First-principles data

With PBEsol ΔSCF on r²SCAN+rVV10 geometries, we obtain for an F atom (in a molecule with no bond to the surface; bonded to C; one of 3 alike) of intact adsorbed CF3COOH on α-cristobalite SiO2(101) with 4.9 single silanols per nm² (coverage 0.61 per nm²) (remark: its lab check passed, but had no case like this) a core-level F 1s binding energy (from the vacuum level of the adsorbate-free surface, calibrated to one measured line) of 694.09 eV.
With r²SCAN ΔSCF on r²SCAN+rVV10 geometries, we obtain for a surface F atom (bonded to Al, and to Al of the adsorbate; level with the adsorbate-free surface's top heavy atom; one of 2 alike) beside reacted AlCl3 (split into AlCl2 (on Al and F) and Cl (on Al)) on AlN(0001) slab with three F adatoms per four first-layer Al atoms (surface concentration Γ = 1.00 nm⁻²) (remark: its lab check passed, but had no case like this; the slab has an unscreened polarization field; the slab's own field lowers the top's lines by roughly 0.55 eV against the substrate's; other products may be lower) a core-level F 1s binding energy (from the vacuum level of the adsorbate-free surface, calibrated to one measured line) of 693.76 eV.
Calculations on an F atom (in F4H2MoN; bonded to Mo) of the adsorbed product of the step N-MoF5* + NH3 → N-MoF4(NH2)* + HF (earlier: MoF6 binds at N-H and loses F as HF) on β-Si3N4(0001) surface with 6.0 NH2 and 6.0 NH groups per nm² (surface concentration Γ = 0.67 nm⁻²) with PBEsol ΔSCF on r²SCAN+rVV10 geometries (remark: its lab check passed, but had no case like this; the product may have lower forms; less sure, as electrons probably drifted into a level that the hole pulls down) yield a core-level F 1s binding energy (from the vacuum level of the adsorbate-free surface, calibrated to one measured line) of 687.01 eV.
With PBEsol ΔSCF on HSE06 geometries, we obtain for an added F atom (bonded to 1 C at 1.39 Å; 0.5 Å into the amorphous SiO2 from the interface at the Si face (0001) of 4H-SiC) at a C dangling bond (backed by three C, a C on a Si site of the top layer) with added F (charge 0; 0.2 Å into the 4H-SiC from the interface at the Si face (0001) of 4H-SiC) in a stack of model 4 of a 4H-SiC slab with SiO2-covered polar surfaces (remark: atoms' shifts narrowly missed their lab check; one small model of the interface) a core-level F 1s binding energy (from the valence band maximum of 4H-SiC, calibrated to one measured line) of 684.72 eV.
Calculations on an F atom (bonded to Si) of gaseous fluorotrimethylsilane (SiMe3F) (isolated molecular species) with PBEsol ΔSCF on r²SCAN+rVV10 geometries yield a core-level F 1s binding energy (from the vacuum level, calibrated to one measured line) of 691.84 eV and a core-level F 1s binding-energy shift (relative to F bonded to H in gaseous HF) of -2.47 eV.
With RPBE ΔSCF on r²SCAN+rVV10 geometries, we obtain for an F atom (bonded to Al and Ru of the surface) of reacted HF (split into F (on Al and Ru) and H (on Ru)) on bare, unpassivated (110) RuAl (surface concentration Γ = 1.00 nm⁻²) (remark: its lab check passed, but had no case like this; other products may be lower) a core-level F 1s binding energy (from the Fermi level, calibrated to one measured line) of 684.19 eV.
Calculations on an F atom (bonded to Si of the surface; F-surface Si 1.62 Å; one of 2 alike) of reacted ClF3 (split into Cl (on Si) and 3 × F (on Si)) on Si0.5Ge0.5(100)-(2×1), with one H on each dimer atom (coverage 0.82 per nm²) with HSE06 ΔSCF on r²SCAN+rVV10 geometries (remark: one random arrangement of the alloy; other products may be lower) yield a core-level F 1s binding energy (from the vacuum level of the adsorbate-free surface, calibrated to one measured line) of 690.05 eV.
With RPBE ΔSCF on r²SCAN+rVV10 geometries, we obtain for an F atom (bonded to Si; one of 2 alike) of intact adsorbed SiF2 on clean Ru(0001) (surface concentration Γ = 0.99 nm⁻²) (remark: its lab check passed, but had no case like this) a core-level F 1s binding energy (from the Fermi level, calibrated to one measured line) of 685.10 eV.